{"formula": "tetragonal ZnCuS2", "sg": "P-4m2", "xc": "GGA-PBEsol", "remark": "without LO-TO splitting", "top zone-centre optical mode [cm-1]": 322}